Simulation summary

When Sc2Bi2Se4TeS (C2/m) is calculated with DFT (LDA) (remark: doubtful: it includes the strain energy of another functional's geometry), the formation energy per atom is -0.92 eV/atom.

We ran DFT (r2SCAN) on a Nb-for-Co substitution in TaCo2Al (Fm-3m, no. 225) (1 in 16) and found that its ΔE_sub is 2.65 eV.

We ran rev-vdW-DF2 on a monoclinic fergusonite LuNbO4(010) slab (16.2 Å film) and found that its VBM depth below vacuum is 7.39 eV.

When a Fr2Se(110) slab (Fm-3m, no. 225) (6.0 Å film) is calculated with DFT (r2SCAN), the surface energy is 0.17 J m⁻².

We ran DFT (PBEsol) on a neutral In-site vacancy in FeNi2InC (P4/mmm, no. 123) (30-atom cell) (remark: not the ground state; doubtful: two programs disagree under PBEsol) and found that its total spin moment m_s of the cell is 0.040 μ_B and its maximum atom-resolved spin moment is 1.098 μ_B.

When ordered OsSi0.25Ge0.75 (R3, no. 146) is calculated with SevenNet-0 (machine-learned potential), the G_Hill is 22.71 GPa, the Young's modulus (Voigt–Reuss–Hill average) is 65.32 GPa, the maximum zone-centre vibrational frequency of the computational cell is 407.9 cm^-1, the mixing enthalpy with respect to P213 OsGe and P213 OsSi is -11.58 meV per atom, the Poisson's ratio (Voigt–Reuss–Hill average) is 0.438 and the polycrystalline longitudinal sound velocity is 3.780 km s⁻¹.

We ran DFT (PBEsol) on Ga substituting for In in Ti2InN (R-3m) (1 in 7) and found that its ΔE_sub is -0.34 eV.

When a neutral Al-site vacancy (12-fold site) in CaPd4Al6 (P-6m2, no. 187) (33-atom cell, from the pure elements) is calculated with DFT (PBEsol), the formation energy E_f is 1.99 eV.

We ran DFT (PBEsol) on a MnFe2Ni(11-20) slab (R-3m, no. 166) (6.1 Å film) (remark: doubtful) and found that its mean density of states in a window of roughly ±0.2 eV centred on E_F is 1.191 states/eV per atom, its near-E_F spin polarization is -25.03 % and its maximum atom-resolved spin moment is 3.199 μ_B.

We ran r2SCAN+SOC on a Sn-for-Zr substitution in Zr3Ag3S8 (R-3m, no. 166) (1 in 6) (remark: doubtful: the cells may differ in a second way, such as a distortion that only some of them made, so their differences needn't come from the stated change) and found that its mean density of states in a window of roughly ±0.4 eV centred on E_F is 0.222 states/eV per atom.

When chalcopyrite ZnGeN2 is calculated with SOGGA, the hole effective mass (harmonic mean over directions) is 0.406 m_e.

We ran GAM on neutral antisite P on the Al sublattice (site 1 of 2) in In4Al2P3As3 (P3m1, no. 156) (48-atom cell) (remark: doubtful) and found that its total spin moment m_s of the cell is 0.213 μ_B and its maximum atom-resolved spin moment is 0.024 μ_B.

When a Ti5AlPb2(100) slab (I4/mcm, no. 140) (10.6 Å film) is calculated with optPBE-vdW, the mean density of states in a window of roughly ±0.2 eV centred on E_F is 1.376 states/eV per atom.

We ran TASK on InGa2P2As (P3m1) and found that its calculated max. energy gap near E_F is 1.590 eV and its calculated energy gap between occupied and unoccupied states is 1.590 eV.

We ran SevenNet-l3i5 (machine-learned potential) on Rh3Sn (I4/mmm) and found that its formation energy per atom is -0.28 eV/atom.

We ran PET-OMat-S+D3(BJ) (machine-learned potential) on a Ca-for-Mg substitution (4-fold site) in Mg2SiO4 (Cmc21, no. 36) (1 in 12) and found that its ΔE_sub is -0.36 eV.

When Sr2FeAuO6 (R-3, no. 148) is calculated with DFT (PBEsol) (remark: not the ground state; doubtful), the formation energy per atom is -1.63 eV/atom.

We ran PET-OMat-S (machine-learned potential) on a neutral Ge vacancy (next to 2 Ge, 2 Si, 7 Ti and 1 W) in WTi7Si5Ge3 (Pm) (32-atom cell, from the pure elements) and found that its formation energy E_f is 1.67 eV.

We ran hybrid DFT (HSE06) on a P-for-As substitution in SrZrAs2O8 (C2/m, no. 12) (1 in 6) and found that its calculated max. energy gap near E_F is 5.605 eV and its calculated energy gap between occupied and unoccupied states is 5.605 eV.

We ran hybrid DFT (HSE06) on a neutral Al-site vacancy (4-fold site) in BaZnAl3 (I4mm, no. 107) (45-atom cell) and found that its mean density of states in a window of roughly ±0.4 eV centred on E_F is 0.293 states/eV per atom.

When an AlBiS2(110) slab (P2/c, no. 13) (9.6 Å film) is calculated with WC, the conduction band minimum below the vacuum level is 4.50 eV.

We ran hybrid DFT (HSE06) on a ZnO(001) slab (Pnma, no. 62) (5.2 Å film) and found that its average nearest-neighbor distance is 1.900 angstrom, its distance between the top and bottom atomic planes of the slab is 2.405 angstrom and its shortest nearest-neighbor distance is 1.900 angstrom.

We ran DFT (r2SCAN) on Ag2Cr2SiS6 (C2/m, no. 12) (remark: not the ground state) and found that its calculated max. energy gap near E_F is 0.989 eV and its calculated energy gap between occupied and unoccupied states is 0.989 eV.

When a beta-MoGe2(100) slab (I4/mmm, no. 139) (8.2 Å film) is calculated with DFT (PBEsol), the E_vac − E_F is 4.70 eV.

We ran HSE03 on the (100) surface of Hf2Co2Au (P4/mbm) (3.5 Å film) and found that its E_vac − E_F is 4.15 eV.

When a neutral Ti-site vacancy in TiPt3S8 (P-3m1, no. 164) (48-atom cell, from the pure elements) is calculated with MS0 (remark: doubtful: it includes the strain energy of another functional's geometry), the formation energy E_f is 8.13 eV.

We ran BLYP on Mg3Y3AuAgCu (P3) and found that its mean density of states in a window of roughly ±0.4 eV centred on E_F is 0.822 states/eV per atom.

We ran DFT (PBEsol) on a Ga2BP3(010) slab (Cm, no. 8) (10.9 Å film) and found that its conduction band minimum below the vacuum level is 5.00 eV.

When Ga3Al2As5 (C2/m) is calculated with PET-MAD-S 1.6 (machine-learned potential), the formation energy per atom is -0.12 eV/atom.

When the (110) surface of Ta4Ru3Al (P4/mmm) (10.6 Å film) is calculated with DFT (r2SCAN), the surface energy is 2.12 J m⁻².

When a TaAlB(100) slab (Cmcm, no. 63) (6.6 Å film) is calculated with HISS, the mean density of states in a window of roughly ±0.2 eV centred on E_F is 0.424 states/eV per atom.

We ran DD-r2SCANH on a P-for-S substitution in RbSO4F (P-1, no. 2) (16.7% P) (remark: doubtful) and found that its calculated max. energy gap near E_F is 5.256 eV.